Calculated properties

When LaMoN3 in Pna21 is calculated with r2SCAN, the optical dielectric constant calculated with r2SCAN is 11.74. We ran r2SCAN on Lu2B4O9 in C2, No. 5 and found that its optical dielectric constant calculated with r2SCAN is 2.57. When K2O in Fd-3m is calculated with r2SCAN, the optical dielectric constant calculated with r2SCAN is 4.18. We ran r2SCAN on barium carbide in Cmcm, No. 63 and found that its optical dielectric constant calculated with r2SCAN is 4.02. When LaPtSb in F-43m, No. 216 is calculated with r2SCAN, the optical dielectric constant calculated with r2SCAN is 20.21. We ran r2SCAN on NbVO5 in P4_2/m, No. 84 and found that its optical dielectric constant calculated with r2SCAN is 4.86. When monazite-type calcium selenate in P2_1/c, No. 14 is calculated with r2SCAN, the optical dielectric constant calculated with r2SCAN is 2.98. When zinc aluminum selenide in I4_1/a, No. 88 is calculated with r2SCAN, the optical dielectric constant calculated with r2SCAN is 4.30. When barium oxide in P6_3mc, No. 186 is calculated with r2SCAN, the optical dielectric constant calculated with r2SCAN is 3.49. Measurements on BaO (rocksalt, Fm-3m) find an electronic permittivity of 3.83. When K2Ta3Br9 in C2/m, No. 12 is calculated with r2SCAN, the optical dielectric constant calculated with r2SCAN is 3.95. When HgCdSe2 in Pna2_1, No. 33 is calculated with r2SCAN, the optical dielectric constant calculated with r2SCAN is 9.29. When scandium fluoride in P6_322, No. 182 is calculated with r2SCAN, the optical dielectric constant calculated with r2SCAN is 2.33. We ran r2SCAN on Tl2Hg3PoTe3 in P-1 and found that its optical dielectric constant calculated with r2SCAN is 14.43. We ran r2SCAN on Bi2O3 in R3 and found that its optical dielectric constant calculated with r2SCAN is 5.03. We ran r2SCAN on B3 magnesium sulfide and found that its optical dielectric constant calculated with r2SCAN is 3.76. As measured, MgS (rock-salt, Fm-3m) has an electronic permittivity of 5.11. We ran r2SCAN on AlN in F-43m and found that its optical dielectric constant calculated with r2SCAN is 4.26. Experiment gives it an electronic permittivity of 4.2 (zinc blende). We ran r2SCAN on vanadyl arsenate in P1, No. 1 and found that its optical dielectric constant calculated with r2SCAN is 3.13. We ran r2SCAN on strontium oxide in P6_222, No. 180 and found that its optical dielectric constant calculated with r2SCAN is 3.47. Measurements on SrO (rocksalt, Fm-3m) find an electronic permittivity of 3.46. When Ag4O(SeO4) in I-4, No. 82 is calculated with r2SCAN, the optical dielectric constant calculated with r2SCAN is 5.20. We ran r2SCAN on MgBO2F in Pbca, No. 61 and found that its optical dielectric constant calculated with r2SCAN is 2.52. When KTlBr4 in I4_1/a, No. 88 is calculated with r2SCAN, the optical dielectric constant calculated with r2SCAN is 3.51. We ran r2SCAN on Al2O3 in Pna21 and found that its optical dielectric constant calculated with r2SCAN is 3.03. Experiment gives Al2O3 (phase not stated) an electronic permittivity of 3.05. We ran r2SCAN on Ga2O3 in C2/m and found that its optical dielectric constant calculated with r2SCAN is 3.18. As measured, Ga2O3 (β, C2/m) has an electronic permittivity of 3.57. When SrHgSb2O7 in Imma, No. 74 is calculated with r2SCAN, the optical dielectric constant calculated with r2SCAN is 4.17. We ran r2SCAN on Mg2NbN3 in Cmcm, No. 63 and found that its optical dielectric constant calculated with r2SCAN is 8.99. When PON in C2 is calculated with r2SCAN, the optical dielectric constant calculated with r2SCAN is 3.93. When calcite-type aluminum orthoborate is calculated with r2SCAN, the optical dielectric constant calculated with r2SCAN is 3.04. We ran r2SCAN on BaTe2O7 in C2/c, No. 15 and found that its optical dielectric constant calculated with r2SCAN is 4.10. When ZnTiN2 in Pmc21 is calculated with r2SCAN, the optical dielectric constant calculated with r2SCAN is 7.38. We ran r2SCAN on K2Ba2OTe2 in I4/mmm and found that its optical dielectric constant calculated with r2SCAN is 4.14. When barium zirconium selenide in Pnma, No. 62 is calculated with r2SCAN, the optical dielectric constant calculated with r2SCAN is 10.07. When Na2CdOF2 in I4/mmm, No. 139 is calculated with r2SCAN, the optical dielectric constant calculated with r2SCAN is 2.95.